DFT results

Formula & Space group & Theory & Bulk elastic modulus [GPa] \\
\hline
Rh6CuAg7 & Amm2 & MACE-MPA-0 (machine-learned potential) & 118 \\
K2Na2PbO4 & C2/m & SevenNet-l3i5 (machine-learned potential) & 40 \\